Simulation summary

formula  space group  theory  bulk modulus [GPa]
YNi2Al9  I41/amd  r2SCAN  107